{"formula": "YCuZnAl", "sg": "F-43m", "xc": "r²SCAN", "plasma frequency [eV]": 5.94, "rms Fermi velocity [×10⁵ m/s]": 9.49, "resistivity times mean free path [×10⁻¹⁶ Ω m²]": 13.2}